| formula | system | functional | remark | result |
|---|---|---|---|---|
| amorphous gallium zinc oxide with an atomic Ga:Zn ratio of 2:1 | O atom (bonded to 2 Ga and 2 Zn; 3.15 Å from the defect) at an O vacancy (charge +2; the missing O was bonded to 2 Ga and 1 Zn; nearest metals Zn at 2.2 Å, Ga at 2.9 Å, Ga at 3.4 Å, Ga at 3.4 Å and Zn at 3.4 Å) | LAK on r2SCAN geometries | such values missed their lab check; a learned potential made the glass; includes a lasting rearrangement of the glass | C_Q(¹⁷O) 2.69 MHz |
| amorphous gallium zinc oxide with an atomic Ga:Zn ratio of 5:1 | O atom (bonded to 3 Ga; 3.31 Å from the defect) at interstitial H (charge +1; as a hydroxyl; nearest metals Ga at 2.3 Å, Ga at 2.3 Å, Ga at 2.5 Å, Ga at 3.3 Å and Ga at 3.3 Å) | r²SCAN | such values missed their lab check; a learned potential made the glass | C_Q(¹⁷O) 4.52 MHz; electric field gradient asymmetry parameter 0.49 |
| amorphous 1:4:1 indium-gallium-zinc oxide | O atom (bonded to 2 In, 1 Ga and 1 Zn; 2.83 Å from the defect) at interstitial H (charge +1; as a hydroxyl; nearest metals Zn at 2.5 Å, Ga at 2.6 Å, In at 2.6 Å, Ga at 2.8 Å and Ga at 2.8 Å) | HSE06 on r2SCAN geometries | such values missed their lab check; a learned potential made the glass; includes a lasting rearrangement of the glass | C_Q(¹⁷O) -3.22 MHz |
| amorphous indium gallium oxide with an atomic In:Ga ratio of 1:1 | O atom (bonded to 3 In and 1 Ga; 3.09 Å from the defect) at interstitial H (charge -1; as a hydroxyl; nearest metals Ga at 2.5 Å, In at 2.5 Å, In at 2.7 Å, In at 2.7 Å and In at 2.8 Å) | HSE06 on r2SCAN geometries | such values missed their lab check; a learned potential made the glass; it may ionize in a larger cell; metals trap two of the electrons, and in HSE06 such forms are almost never as stable as charge +1; includes a lasting rearrangement of the glass | C_Q(¹⁷O) 3.75 MHz |
| amorphous indium gallium oxide with an atomic In:Ga ratio of 1:5 | O atom (bonded to 1 In and 2 Ga; 3.76 Å from the defect) at an O vacancy (charge +2; the missing O was bonded to 3 Ga; nearest metals Ga at 2.1 Å, Ga at 2.3 Å, Ga at 2.7 Å, Ga at 2.7 Å and Ga at 3.8 Å) | LAK on r2SCAN geometries | such values missed their lab check; a learned potential made the glass; the sign means little, as η is near 1 | C_Q(¹⁷O) -3.29 MHz |
| amorphous 3:1:1 indium-gallium-zinc oxide | O atom (bonded to 4 In; 2.59 Å from the defect) at an O vacancy holding two H (charge 0; as two H on metals; the missing O was bonded to 3 In and 1 Zn; nearest metals In at 2.1 Å, In at 2.1 Å, Zn at 2.3 Å, In at 2.5 Å and Zn at 2.9 Å) | HSE06 on r2SCAN geometries | such values missed their lab check; a learned potential made the glass | C_Q(¹⁷O) 2.21 MHz |
| amorphous gallium zinc oxide with an atomic Ga:Zn ratio of 1:1 | O atom (bonded to 2 Ga and 2 Zn; 3.73 Å from the defect) at interstitial H (charge +1; as a hydroxyl; nearest metals Ga at 2.4 Å, Zn at 2.6 Å, Zn at 2.6 Å, Ga at 2.6 Å and Zn at 2.7 Å) | r²SCAN | such values missed their lab check; a learned potential made the glass | C_Q(¹⁷O) 3.78 MHz; electric field gradient asymmetry parameter 0.57 |
| amorphous indium gallium oxide with an atomic In:Ga ratio of 2:1 | O atom (bonded to 2 In and 2 Ga; 3.85 Å from the defect) at interstitial H (charge -1; as H on metal; nearest metals In at 1.8 Å, In at 2.0 Å, In at 3.0 Å, In at 3.4 Å and Ga at 3.5 Å) | r²SCAN | such values missed their lab check; a learned potential made the glass; usually not the lowest form at this charge; includes a lasting rearrangement of the glass | C_Q(¹⁷O) -2.08 MHz; electric field gradient asymmetry parameter 0.42 |
| amorphous gallium zinc oxide with an atomic Ga:Zn ratio of 1:2 | O atom (bonded to 1 Ga and 3 Zn; 3.16 Å from the defect) at an O vacancy holding one H (charge -1; as H on metal; the missing O was bonded to 1 Ga and 3 Zn; nearest metals Zn at 1.8 Å, Zn at 1.9 Å, Ga at 2.3 Å, Zn at 2.4 Å and Zn at 3.3 Å) | LAK on r2SCAN geometries | such values missed their lab check; a learned potential made the glass; metals trap two of the electrons, and in HSE06 such forms are almost never as stable as charge +1; includes a lasting rearrangement of the glass | C_Q(¹⁷O) -3.47 MHz |
| amorphous In-Ga oxide (In:Ga = 1:2) | O atom (bonded to 3 Ga; 2.81 Å from the defect) at an O vacancy with two H 3.5 and 4.1 Å away (charge 0; as two H on metals; the missing O was bonded to 1 In and 2 Ga; the metals nearest to the vacant site are Ga at 2.0 Å, In at 2.0 Å, Ga at 2.3 Å, In at 3.0 Å and In at 3.5 Å) | LAK on r2SCAN geometries | such values missed their lab check; a learned potential made the glass | C_Q(¹⁷O) 6.03 MHz |
| amorphous 2:3:1 indium-gallium-zinc oxide | O atom (neighbours Ga at 1.84 Å (which has 4 O), In at 2.17 Å (5 O), In at 2.45 Å (5 O), In at 2.47 Å (6 O); 2.49 Å from the defect) at an O vacancy holding two H (charge 0; as two H on metals; the missing O was bonded to 1 In and 2 Ga; nearest metals Ga at 1.8 Å, In at 2.2 Å, Ga at 2.4 Å, Ga at 3.4 Å and Ga at 3.8 Å) | HSE06 on r2SCAN geometries | such values missed their lab check; a learned potential made the glass | C_Q(¹⁷O) 2.69 MHz; electric field gradient asymmetry parameter 0.81 |
| amorphous In2O3 | O atom (bonded to 3 In; 3.58 Å from the defect) at an O vacancy with one H 2.8 Å away (charge -1; as H on metal; the missing O was bonded to 4 In; the metals nearest to the vacant site are In at 1.8 Å, In at 2.1 Å, In at 2.1 Å, In at 2.6 Å and In at 3.7 Å) | r²SCAN | such values missed their lab check; a learned potential made the glass; it may ionize in a larger cell; metals trap two of the electrons, and in HSE06 such forms are almost never as stable as charge +1 | C_Q(¹⁷O) 5.72 MHz; electric field gradient asymmetry parameter 0.64 |
| amorphous In-Ga-Zn oxide (In:Ga:Zn = 2:1:3) | O atom (bonded to 4 Zn; 3.64 Å from the defect) at interstitial H (charge -1; as a hydroxyl; nearest metals In at 2.5 Å, In at 2.5 Å, Zn at 2.9 Å, In at 2.9 Å and Zn at 3.0 Å) | r²SCAN | such values missed their lab check; a learned potential made the glass; metals trap two of the electrons, and in HSE06 such forms are almost never as stable as charge +1; includes a lasting rearrangement of the glass | C_Q(¹⁷O) 2.72 MHz; electric field gradient asymmetry parameter 0.77 |
| amorphous 1:1:2 indium-gallium-zinc oxide | O atom (bonded to 3 In and 1 Zn; 2.77 Å from the defect) at an O vacancy (charge +2; the missing O was bonded to 2 In and 2 Zn; nearest metals Zn at 2.3 Å, In at 2.3 Å, In at 2.4 Å, Zn at 2.9 Å and Zn at 3.2 Å) | r²SCAN | such values missed their lab check; a learned potential made the glass; includes a lasting rearrangement of the glass | C_Q(¹⁷O) 1.11 MHz; electric field gradient asymmetry parameter 0.20 |
| amorphous indium zinc oxide with an atomic In:Zn ratio of 1:2 | O atom (bonded to 2 In and 2 Zn; 3.14 Å from the defect) at interstitial H (charge -1; as H on metal; nearest metals In at 1.9 Å, In at 2.0 Å, Zn at 2.8 Å, In at 2.9 Å and Zn at 3.1 Å) | LAK on r2SCAN geometries | such values missed their lab check; a learned potential made the glass; usually not the lowest form at this charge | C_Q(¹⁷O) 3.41 MHz |
| amorphous In-Ga-Zn oxide (In:Ga:Zn = 1:2:1) | O atom (bonded to 1 Ga and 2 Zn; 2.95 Å from the defect) at an O vacancy holding one H (charge -1; as H on metal; the missing O was bonded to 1 In, 1 Ga and 1 Zn; nearest metals In at 1.6 Å, Zn at 1.9 Å, Ga at 2.1 Å, Ga at 3.1 Å and Ga at 3.3 Å) | r²SCAN | such values missed their lab check; a learned potential made the glass; it may ionize in a larger cell; metals trap two of the electrons, and in HSE06 such forms are almost never as stable as charge +1; includes a lasting rearrangement of the glass | C_Q(¹⁷O) 5.81 MHz; electric field gradient asymmetry parameter 0.38 |
| amorphous 5:1:6 indium-gallium-zinc oxide | O atom (bonded to 2 In and 2 Zn; 3.37 Å from the defect) at an O vacancy holding two H (charge 0; as one H on metal and a hydroxyl; the missing O was bonded to 2 In and 1 Ga; nearest metals Ga at 1.9 Å, In at 2.3 Å, In at 2.5 Å, Zn at 3.2 Å and Zn at 3.8 Å) | HSE06 on r2SCAN geometries | such values missed their lab check; a learned potential made the glass; it may ionize in a larger cell | C_Q(¹⁷O) 4.74 MHz |
| amorphous 1:3:6 indium-gallium-zinc oxide | O atom (bonded to 1 In, 1 Ga and 1 Zn; 2.84 Å from the defect) at an O vacancy with one H 2.9 Å away (charge -1; as H on metal; the missing O was bonded to 1 Ga and 2 Zn; the metals nearest to the vacant site are Ga at 1.5 Å, Zn at 1.7 Å, Zn at 1.8 Å, Zn at 2.7 Å and Ga at 3.3 Å) | HSE06 on r2SCAN geometries | such values missed their lab check; a learned potential made the glass; metals trap two of the electrons, and in HSE06 such forms are almost never as stable as charge +1 | C_Q(¹⁷O) 4.80 MHz |
| amorphous indium zinc oxide with an atomic In:Zn ratio of 2:1 | O atom (bonded to 4 In; 3.34 Å from the defect) at an O vacancy holding one H (charge -1; as H on metal; the missing O was bonded to 3 In; nearest metals In at 1.7 Å, In at 1.9 Å, In at 2.2 Å, In at 3.3 Å and In at 3.7 Å) | HSE06 on r2SCAN geometries | such values missed their lab check; a learned potential made the glass; it may ionize in a larger cell; metals trap two of the electrons, and in HSE06 such forms are almost never as stable as charge +1; the sign means little, as η is near 1 | C_Q(¹⁷O) 2.11 MHz |
| non-crystalline InGaZnO4 | O atom (bonded to 1 In, 1 Ga and 2 Zn; to 1 Ga and 3 Zn without the defect; 2.51 Å from the defect) at interstitial H (charge -1; as H on metal; nearest metals Ga at 1.7 Å, Zn at 1.7 Å, Zn at 2.7 Å, Ga at 3.3 Å and Ga at 3.3 Å) | HSE06 on r2SCAN geometries | such values missed their lab check; a learned potential made the glass; usually not the lowest form at this charge; includes a lasting rearrangement of the glass | C_Q(¹⁷O) -1.95 MHz |
| amorphous 3:2:1 indium-gallium-zinc oxide | O atom (bonded to 2 Ga and 2 Zn; 2.93 Å from the defect) at interstitial H (charge -1; as H on metal; nearest metals Zn at 1.8 Å, In at 1.8 Å, In at 2.7 Å, Zn at 3.3 Å and Zn at 3.3 Å) | r²SCAN | such values missed their lab check; a learned potential made the glass; usually not the lowest form at this charge | C_Q(¹⁷O) 3.95 MHz; electric field gradient asymmetry parameter 0.45 |
| amorphous indium zinc oxide with an atomic In:Zn ratio of 5:1 | O atom (bonded to 3 In and 1 Zn; 3.03 Å from the defect) at an O vacancy (charge 0; the missing O was bonded to 1 In and 2 Zn; nearest metals Zn at 1.6 Å, Zn at 1.6 Å, In at 1.8 Å, In at 3.1 Å and In at 3.6 Å) | HSE06 on r2SCAN geometries | such values missed their lab check; a learned potential made the glass; the sign means little, as η is near 1 | C_Q(¹⁷O) 1.34 MHz |
| amorphous 2:1:1 indium-gallium-zinc oxide | O atom (bonded to 1 In, 1 Ga and 2 Zn; 2.81 Å from the defect) at an O vacancy with one H 3.1 Å away (charge -1; as H on metal; the missing O was bonded to 1 Ga and 2 Zn; the metals nearest to the vacant site are Zn at 1.6 Å, Ga at 1.6 Å, Zn at 2.2 Å, Zn at 2.6 Å and In at 3.3 Å) | r²SCAN | such values missed their lab check; a learned potential made the glass; the structure isn't a minimum in HSE06; it may ionize in a larger cell; metals trap two of the electrons, and in HSE06 such forms are almost never as stable as charge +1 | C_Q(¹⁷O) 3.94 MHz; electric field gradient asymmetry parameter 0.65 |
| amorphous 4:1:1 indium-gallium-zinc oxide | O atom (bonded to 4 In at 2.16 to 2.41 Å), sample 5, generated by quenching, no defect introduced | LAK on r2SCAN geometries | such values missed their lab check; a learned potential made the glass; the sign means little, as η is near 1 | C_Q(¹⁷O) 1.54 MHz |